lithium aluminum molybdate in P-1, Ta at the Mo position (site 1 of 2), 1/8 substitution | r2SCAN | theoretical widest DOS gap near the Fermi level EF 2.539 eV | theoretical energy gap between occupied and unoccupied states 0.869 eV
(010)-oriented Nb2O8RuW surface in Cmmm, 10.3-Å-thick slab | LDA (remark: doubtful: it includes the strain energy of another functional's geometry) | surface energy σ 1.47 J/m^2
Mo5Ta4Ti in P4/mmm | PET-OMAD-S (machine-learned potential) | average volume per atom 16.1 Å³ per atom
Ti2C in Fd-3m, B substituting for C, 6.25% B | HSE06 | near-Fermi-level density of states (DOS, window half-width ≈ 0.4 eV) 0.350 states/eV per atom